First-principles data

Task: estimate the PBEsol result for MgZrNi2 [Amm2].
Answer: lowest optical phonon frequency at Γ (imaginary shown as negative) 138.9 1/cm

Task: estimate the r2SCAN result for the (010) surface of MnRh6Al5 [Cmmm] (18.9 Å film).
Answer: mean nearest-neighbor separation 2.551 angstrom, slab thickness d between the centres of the outermost atoms 16.99 angstrom and minimum interatomic distance 2.511 angstrom